- CuAl2 (I4/mcm), randomly placed Pt atoms on Cu sites, 11.9 per 100 lattice sites, or 36% of the Cu sites, atoms at rest, averaged over directions: LDA + Kubo-Greenwood on PBEsol geometries electrical resistivity in the T → 0 limit 16.2 μΩ-cm, specific residual resistivity of the defects ρ$_0$/c 1.4 μΩ cm per % of sites
- single Au atom adsorbed on Ta(110) at a biaxial strain of −3%: RPBE (remark: the same calculation in r2SCAN+rVV10 missed its lab check on metal adatoms) adsorption energy relative to the free atom (negative = bound) -3.707 eV